[r²SCAN] AlSb [F-43m], cleavage on the (100) plane, cut between atomic planes 1.54 Å apart, with Al outermost on one side and Sb on the other: energy per unit area to pull the two half-crystals rigidly apart by 1.4 Å = 2.132 J/m², energy per unit area to pull the two half-crystals rigidly apart by 1.9 Å = 2.616 J/m², energy per unit area to pull the two half-crystals rigidly apart by 2.6 Å = 2.923 J/m², energy per unit area to pull the two half-crystals rigidly apart by 3.6 Å = 3.065 J/m²